DFT results

| Crystal | Symmetry | Case | Theory | Remark | Result | expt. |
|---|---|---|---|---|---|---|
| Au2CuIn | I-4m2, no. 119 | - | DFT-r2SCAN | - | density of states within about 0.4 eV of the Fermi energy 0.279 states/eV per atom | - |
| VIr7 | Fm-3m, no. 225 | neutral Vac_V, supercell of 32 atoms, under iridium-rich conditions | DFT-HSE06 | doubtful: it includes the strain energy of another functional's geometry | E_form 1.2 eV | - |
| Li2AgTlCl6 | R3, no. 146 | - | OFR2 | - | calculated width of the largest electronic gap close to EF 2.831 eV; calculated occupied-unoccupied gap 1.089 eV | - |
| SrSnO3 | R-3c, no. 167 | Sb_Sn, 1/8 substitution | WC | - | calculated width of the largest electronic gap close to EF 1.412 eV; calculated occupied-unoccupied gap 0.000 eV | undoped SrSnO3 (Pnma): band gap 4.0 eV (approximate value) |